Computed values

chalcopyrite silver indium telluride
functional: rev-vdW-DF2
lattice constant a: 6.511 Å
lattice constant c: 12.895 Å
experiment: a = 6.46 Å